DFT results

| crystal | space group | case | method | work function [eV] |
|---|---|---|---|---|
| La3Ir | Pnma | (100) surface, 11.0 Å film | mBEEF | 2.9 |